1. amorphous InGaZnO₄ cooled from the melt at 270 K/ps, 10 O atoms (those within 4 Å of the defect) at an O vacancy holding one H (charge -1; as H on metal; the missing O was bonded to 2 In and 1 Ga; nearest metals Ga at 1.6 Å, In at 2.1 Å, In at 2.7 Å, Ga at 3.5 Å and Ga at 3.6 Å): r2SCAN (remark: not checked against measurements; a learned potential made the glass; it may ionize in a larger cell; metals trap two of the electrons, and in HSE06 such forms are almost never as stable as charge +1; without the cell's charged background, about 0.2 eV higher per unit of positive charge) average defect-induced change in the initial-state O 1s binding energy of the same atoms -0.14 eV